## Cu2O(100) with a bridging OH density of 5.6 nm⁻², as a model of the native oxide on Cu, reaction [C4H9S]* + MoCl5 → Cl* + [C4H9S]MoCl4 at a full inhibitor layer of butanethiol (bound by BuSH + OH* → C4H9S* + H2O; 5.6 per nm²), cell footprint 1.43 nm²
optB88-vdW//r2SCAN+rVV10 results
remark: not checked against measurements; a surface atom is drawn up, over an unknown barrier; other bonds change too
ΔE_rxn (separated reactants → adsorbed products): 1.25 eV
E(separated products) − E(separated reactants): 0.43 eV

## adsorbed CH3CH2CH2 on Al-terminated Al3Ta(110)
r2SCAN+rVV10//rev-vdW-DF2 results
remark: the same calculation in rev-vdW-DF2 missed its lab check
formation energy relative to CH4(g) and H2(g): 1.81 eV

## Pt substituting for one Ru atom in the outermost plane of stepped Ru(10-15)
BEEF-vdW on rescaled rev-vdW-DF2 geometries results
remark: the same calculation in rev-vdW-DF2 missed its lab check on pure metals
formation energy of substitutional Pt on the Ru site (referenced to the elemental solids): -0.83 eV
impurity segregation energy, E(this site) − E(same site type 3.9 Å deep): -0.87 eV

## Mo3Si (Pm-3n), antisite disorder, long-range order parameter 0.89, where 1 is ordered and 0 random
DFT-PBEsol results
typical nearest-neighbour Si–Si separation: 4.18 Å
typical shortest Si–Mo distance for each Si atom: 2.69 Å
typical nearest-neighbour Mo–Mo separation: 2.42 Å

## one tin atom on an unsupported 1H-MoS2 monolayer with two neighbouring columns of sulfur removed, at the relaxed adatom position
r2SCAN+rVV10 results
remark: this method missed its lab check
absolute out-of-plane displacement from the sheet mid-plane: 2.37 Å

## Al(C2H5)Cl2* → AlCl2* + C2H5* reaction on aluminum-terminated γ-TiAl(110)
RPBE//rev-vdW-DF2 results
remark: this method puts whole depositions too far uphill
surface reaction energy ΔE, each adsorbate in its own cell: 0.24 eV

## gas-phase ion-pair formation e⁻ + TiEtCl3 → TiCl3⁻ + C2H5⁺ + e⁻
CCSD(T)//ωB97X-D3(BJ) results
remark: not checked against measurements; some of this molecule's thresholds have a large triples correction
thermochemical onset at 0 K: 8.44 eV

## (0001) face of 4H-SiC with a single hydrogen atom on every outermost silicon, reaction Si-H* + BuSH → Si-SBu* + H2 (BuSH = butanethiol), in-plane cell area 0.98 nm², pressure of the gas 10 Pa
transition-state theory on HSE06-D3(BJ)//r2SCAN+rVV10 results
remark: r2SCAN+rVV10 missed its lab check on sticking probabilities; on the hexagonally stacked one of this polytype's two terraces
Arrhenius parameter E_a for the rate constant from the adsorbed state at 250 °C: 2.08 eV
log10 of the forward rate constant from the adsorbed state (s⁻¹) at 250 °C: -8.3
common logarithm of the rate coefficient for the reverse process (per second) at 250 °C: -12.7
log10 of the reaction probability at 250 °C: -21.0

## formation of Mo(NH2)I2* and I* from Mo(NH2)I3* on the Mo/N-terminated β-Mo2N(001) slab
harmonic transition-state theory on RPBE//rev-vdW-DF2 results
remark: the program warned about an electronic state; close to its periodic image, so may depend on the cell's size; further bonds break past the saddle
log10 of the forward rate constant in s⁻¹ at 200 °C: 13.0
log10 of the forward rate constant in s⁻¹ at 300 °C: 13.0
log10 of the forward rate constant in s⁻¹ at 400 °C: 13.0

## amorphous In-Ga-Zn oxide (In:Ga:Zn = 1:3:2), O atom (neighbours Ga at 1.83 Å (which has 4 O), Ga at 1.89 Å (3 O), Ga at 1.91 Å (5 O); 2.71 Å from the defect) at an O vacancy holding one H (charge 0; as H on metal; the missing O was bonded to 3 Ga; nearest metals Ga at 1.7 Å, Ga at 2.0 Å, Ga at 2.1 Å, Ga at 3.4 Å and Ga at 3.6 Å)
LAK on r2SCAN geometries results
remark: not checked against measurements; a learned potential made the glass; this form is never the stable one in HSE06
A_iso(¹⁷O): -41.2 MHz
principal ¹⁷O hyperfine coupling constant of smallest magnitude: -33.7 MHz
¹⁷O hyperfine principal value (intermediate in magnitude): -34.0 MHz
¹⁷O HFC tensor principal value of greatest magnitude: -55.8 MHz

## gaseous Al(CH3)Cl2, 10 Pa in N2 diluent (100 Pa)
unimolecular rate theory on PBE0-D3(BJ) results
remark: the same calculation in ωB97M-V missed its lab check on main-group rates
log₁₀ k_uni,tot (s⁻¹), upper bound for one-step decomposition at T = 100 °C: -29.1
log₁₀ k_uni,tot (s⁻¹), upper bound for one-step decomposition at T = 200 °C: -19.4
log₁₀ k_uni,tot (s⁻¹), upper bound for one-step decomposition at T = 300 °C: -13.2
log₁₀ k_uni,tot (s⁻¹), upper bound for one-step decomposition at T = 400 °C: -9.0
lower bound on decomposition temperature T_dec, defined by a total one-step unimolecular rate of 0.01 s⁻¹: 700 °C

## the gas-phase dissociation CF2CFCF2 → CF2CFCF + F, parent molecule: pentafluoroallyl radical
ωB97M-V//ωB97X-D3(BJ) results
remark: not checked against measurements
bond dissociation energy D_0: 4.33 eV

## InGaZnO4 (P2/m), Mn on Ga's site, Ga and Zn ordered in rows, charge +1, spin 3/2, about Cs symmetry, nucleus: In with 6 O at 2.15 to 2.33 Å, 3.65 Å from the atom with the most spin
DD-PBE0 on HSE06 geometries results
remark: the isotropic part lacks core polarization
isotropic hyperfine coupling constant a_iso for ¹¹⁵In: 7.21 MHz
anisotropic ¹¹⁵In hyperfine interaction constant b (A∥ = a + 2b): 0.97 MHz

## gaseous Mo(CO)2, name: dicarbonylmolybdenum
PBE0-D3(BJ)//ωB97X-D3(BJ) results
remark: a ground state's spin is unsure
vertical IE: 7.47 eV
adiabatic ionisation energy: 7.08 eV

## free-standing (112) slab of tetragonal (P42/nmc) ZrO2 with 8 cation layers, indexed using lattice constants 3.6 × 3.6 × 5.2 Å, O-to-N exchange, 1 × (3 O out, 2 N in) per face per lateral cell of 37 Å²
r2SCAN+rVV10 results
remark: not checked against measurements; it may have no barrier to the lower form; only metastable
mean d(M–N_3c) on the higher-E_vac face: 2.14 Å
avg. N Bader charge (bound to 3 cations, higher-E_vac face): -1.75 e
mean d(M–O_3c) on the higher-E_vac face: 2.12 Å
avg. O Bader charge (bound to 3 cations, higher-E_vac face): -1.32 e
mean d(M–O_4c) on the higher-E_vac face: 2.25 Å
avg. O Bader charge (bound to 4 cations, higher-E_vac face): -1.36 e

## hydroxylated m-HfO2(-111), OH_t = 2.3 nm⁻² and OH_br = 2.3 nm⁻² (t = terminal, br = bridging), reaction O-Hf(NMe2)3* → O-Hf(NMe2)(NMeCH2)* + HNMe2 (hydrogen transfer between ligands; following O-H* + Hf(NMe2)4 → O-Hf(NMe2)3* + HNMe2; the grafted Hf is bonded to two O of the surface), cell cross-section 1.31 nm² parallel to the surface
ωB97M-V//r2SCAN+rVV10 results
remark: not checked against measurements
forward reaction barrier, E_a,fwd: 1.80 eV
ΔE‡_rev (adsorbed products): 0.73 eV
overall kinetic barrier for reaction and desorption (largest cumulative climb between any state and a later one): 2.40 eV

## bond scission of adsorbed SiHCl that gives SiH* and Cl* on cobalt (0001)
harmonic transition-state theory on RPBE//rev-vdW-DF2 results
log10 of the forward rate constant in s⁻¹ at 200 °C: 10.9
log10 of the forward rate constant in s⁻¹ at 300 °C: 11.2
log10 of the forward rate constant in s⁻¹ at 400 °C: 11.4
log10 of the site-normalized backward rate constant in s⁻¹ at unit coverages, 300 °C: 8.4

## CaAu (Cmcm), axes a < c < b
RPBE + Boltzmann transport with electron-phonon scattering results
remark: the same calculation in r2SCAN missed its lab check
ρ_a(295 K), phonon-limited: 22.7 μΩ cm
phonon-limited electrical resistivity along b at 295 K: 17.4 μΩ cm
phonon-limited electrical resistivity along c at 295 K: 10.2 μΩ cm
phonon-limited electrical resistivity at 295 K from the direction-averaged conductivity: 15.0 μΩ cm
EMFP at 295 K (ρλ product / phonon-limited resistivity): 9.63 nm

## one Cs atom on free-standing monolayer h-BN with a single N vacancy
rev-vdW-DF2 on r2SCAN+rVV10 geometries results
remark: the same calculation in r2SCAN+rVV10 missed its lab check
maximum binding energy over all sites, relative to the free atom (positive = bound): 1.47 eV
E_TS − E_free atom for penetration through the sheet: 8.61 eV
energy relative to an adatom on the pristine sheet at its deepest site: -1.17 eV
energy relative to an adatom on the pristine sheet at the transition state for passing through: 8.91 eV

## gas-phase dissociative ionization e⁻ + AlH3(PMe3) → AlH3⁺ + PMe3 + 2 e⁻
ωB97M-V//ωB97X-D3(BJ) results
remark: not checked against measurements
thermochemical onset at 0 K: 11.44 eV

## hexafluoroacetylacetone (enol) adsorbed on bare TiN(100), adsorbed without dissociation, 0.86/nm²
r2SCAN+rVV10 results
remark: at best metastable, as a reacted form is lower in r2SCAN+rVV10
surface deformation energy: 0.92 eV
deformation energy of the adsorbate: 2.52 eV
interaction energy of the deformed adsorbate and surface: -6.78 eV
nonlocal correlation contribution to the adsorption energy (dispersion): -0.70 eV

## gas-phase reaction SiMe2Cl2 + HF → SiMeFCl2 + CH4
r2SCAN-D4//PBE0-D3(BJ) results
remark: not checked against measurements; the barrier from the reactants' complex may be much higher
ΔH‡ (298 K), one step, relative to separated reactants: 135.3 kJ/mol

## C segregated interstitially to the Σ9 (114)[1-10] STGB in bcc W, 1 C per 0.21 nm² of GB, tension ⊥ GB, 0 K, fixed lateral cell, 34-site bicrystal, min. lateral size 4.5 Å, GB–GB distance 13 Å
DFT-r2SCAN results
remark: not checked against measurements
change in ideal tensile strength relative to the clean grain boundary: 25.4 %

## initially unpassivated aluminum (111) surface with chlorine adsorbed to an areal density of 4.8 atoms/nm², simulation cell with a 0.83 nm² cross-section parallel to the surface
rev-vdW-DF2//r2SCAN+rVV10 results
remark: a rebuilt layer, which a real surface needn't reach; r2SCAN+rVV10 missed its lab check on level shifts
electron work function: 5.27 eV
work function change relative to the unmodified surface: 1.03 eV